Simulation summary

1. orthorhombic C13H6F4O4Te in P212121: HSE06+D3(BJ) volume 11.6 Å^3/atom